Task: estimate the GGA-PBEsol result for delafossite LuAgO2 (ε = +1.5% along [11-20], all other strain components zero).
Answer: calculated band gap 2.12 eV